DFT results

PET-MAD-S 1.6 (machine-learned potential) gives the (10-10) surface of Cu2Si in P-62m (4.0 Å film) a specific surface energy of 1.31 J/m^2.
r²SCAN gives the (0 1 0) surface plane of Ni3RhSi2 in Pmc2_1 (film 6.9 angstroms in thickness) a specific surface energy of 2.27 J/m^2.
HISS predicts that the (11-20) surface of Ca3InO in P63/mmc (6.8 Å film) (remark: doubtful: it includes the strain energy of another functional's geometry) has a specific surface energy of 0.84 J/m^2.
HSE gives the (1 0 1) surface plane of Ga4Rh in P-42_1c (film 7.9 angstroms in thickness) (remark: doubtful: it includes the strain energy of another functional's geometry) a specific surface energy of 0.48 J/m^2.
HSE predicts that the (0 0 1) surface plane of Pd5Ti2 in C2/c (film 3.5 angstroms in thickness) (remark: doubtful: it includes the strain energy of another functional's geometry) has a specific surface energy of 1.82 J/m^2.
HSE predicts that the (100) surface of InAl8 in I4/mmm (13.2 Å film) (remark: doubtful: it includes the strain energy of another functional's geometry) has a specific surface energy of 0.89 J/m^2.
DFT-LDA gives the (1 0 0) surface plane of Cu2O2Se2Sr2Zn in I4/mmm (film 8.1 angstroms in thickness) (remark: doubtful: it includes the strain energy of another functional's geometry) a specific surface energy of 1.13 J/m^2.
r²SCAN+SOC predicts that the (11-20) surface plane of AsAuSr in P-6m2 (film 8.9 angstroms in thickness) (remark: doubtful: it includes the strain energy of another functional's geometry) has a specific surface energy of 0.83 J/m^2.
r²SCAN gives the (1 0 0) surface plane of CrF6InSc in C2 (film 5.8 angstroms in thickness) a specific surface energy of 0.16 J/m^2.
r²SCAN+rVV10 gives the (0 1 0) surface plane of AlCu6Zn5 in Cmmm (film 6.3 angstroms in thickness) a specific surface energy of 1.63 J/m^2.
PET-MAD-S 1.6 (machine-learned potential) gives the (1 1 0) surface plane of ordered Sr0.5Ca1.5Zn in P4mm (film 5.3 angstroms in thickness) a specific surface energy of 0.55 J/m^2.
MS-PBEl gives the (1 0 1) surface plane of BaPtTi in P4/nmm (film 11.6 angstroms in thickness) (remark: doubtful: it includes the strain energy of another functional's geometry) a specific surface energy of 0.95 J/m^2.
DFT-LDA predicts that the (11-20) surface plane of AlC2SbZr4 in P-6m2 (film 6.7 angstroms in thickness) (remark: doubtful: it includes the strain energy of another functional's geometry) has a specific surface energy of 2.05 J/m^2.
HSE gives the (100) surface of BaZnIn3 in I4mm (7.1 Å film) (remark: doubtful: it includes the strain energy of another functional's geometry) a specific surface energy of 0.68 J/m^2.
GGA-PBEsol gives the (10-10) surface of In5Sn in R32 (6.6 Å film) a specific surface energy of 0.44 J/m^2.
r²SCAN gives the (1 1 1) surface plane of L12 Pd3Y in Pm-3m (film 11.7 angstroms in thickness) a specific surface energy of 1.50 J/m^2.
HSEsol predicts that the (11-20) surface plane of BiO12Sc6 in R-3 (film 9.4 angstroms in thickness) (remark: doubtful: it includes the strain energy of another functional's geometry) has a specific surface energy of 1.35 J/m^2.
PET-OMat-S (machine-learned potential) predicts that the (0 0 1) surface plane of CoPSe (cobalt phosphoselenide) in Pbca (film 11.1 angstroms in thickness) has a specific surface energy of 0.56 J/m^2.
GGA-PBEsol predicts that the (0 1 0) surface plane of Mg5Rh6Si in Cmmm (film 6.4 angstroms in thickness) has a specific surface energy of 1.66 J/m^2.
GGA-PBEsol predicts that the (0 0 1) surface plane of FIRb in I4/mmm (film 10.3 angstroms in thickness) has a specific surface energy of 1.03 J/m^2.
SOGGA gives the (0 1 0) surface plane of Nb4Ni in Fmmm (film 4.3 angstroms in thickness) (remark: doubtful: it includes the strain energy of another functional's geometry) a specific surface energy of 2.51 J/m^2.
TM gives the (11-20) surface plane of AlRu4Ta3 in R-3m (film 10.9 angstroms in thickness) (remark: doubtful: it includes the strain energy of another functional's geometry) a specific surface energy of 2.71 J/m^2.
MACE-MPA-0 (machine-learned potential) gives the (1 0 1) surface plane of IrLi4O4 in I4/m (film 9.8 angstroms in thickness) (remark: not the ground state) a specific surface energy of 0.62 J/m^2.
GGA-PBEsol predicts that the (11-20) surface plane of Cd2Hg3S2Te3 in R3m (film 8.8 angstroms in thickness) has a specific surface energy of 0.17 J/m^2.
r²SCAN+SOC predicts that the (0001) surface plane of Ag3AlZn3 in P6_3/m (film 11.1 angstroms in thickness) (remark: doubtful: it includes the strain energy of another functional's geometry) has a specific surface energy of 0.90 J/m^2.
r²SCAN gives the (1 0 0) surface plane of CaNi2O5 in Pmmn (film 7.2 angstroms in thickness) a specific surface energy of 0.65 J/m^2.
GGA-PBEsol gives the (0 1 0) surface plane of BaFeN3 in C2/m (film 8.9 angstroms in thickness) a specific surface energy of 0.48 J/m^2.
SevenNet-0 (machine-learned potential) gives the (0 0 1) surface plane of AuPSr in P2_13 (film 9.8 angstroms in thickness) a specific surface energy of 0.55 J/m^2.
r²SCAN predicts that the (100) surface of Zn3Se2Te in I-4m2 (4.1 Å film) has a specific surface energy of 0.30 J/m^2.
HSE gives the (11-20) surface of CdSnO3 in R3c (11.1 Å film) a specific surface energy of 1.20 J/m^2.
HSE12s predicts that the (11-20) surface of CaAuAs in P-6m2 (6.5 Å film) (remark: doubtful: it includes the strain energy of another functional's geometry) has a specific surface energy of 0.81 J/m^2.
GGA-PBEsol gives the (1 0 0) surface plane of Au5Ni in C2/m (film 17.5 angstroms in thickness) a specific surface energy of 1.17 J/m^2.